Formula	Space group	System	Method	Result
Gd2TiO5	Pnma	(110) surface	r²SCAN	specific surface energy 1.01 J/m²
CaSr2Ge2N2	P2_1/m	-	r2SCAN, with independent particles	365 nm k value of the film 1.31; index of refraction of the film at 365 nm 2.62
GaIrSc2 (311) surface	Fm-3m	-	r²SCAN	specific surface energy 1.50 J/m²
In2Sc3Se6	C2/m	-	r2SCAN+rVV10	incompressibility 45 GPa